DFT results

## K2Ba3Hf2O5ClF5 (P4mm)
r²SCAN+rVV10 results
enthalpy of formation: -3.65 eV atom⁻¹

## La5Nd3O12 (I213)
HSE06 results
V/N: 17.8 Å³/atom

## B2 ThTe
r²SCAN+rVV10 results
surface energy of the most stable facet and termination: 0.87 J/m²
electron work function for the energetically most favorable surface orientation and termination: 3.98 eV

## LaBO3 (R3m)
r²SCAN+rVV10 results
calculated density: 5.49 g/cm^3
cohesive energy: 7.13 eV atom⁻¹
experimental value: LaBO3 (high-temperature monoclinic, P21/m): density = 5.06 g/cm³ (directly measured density)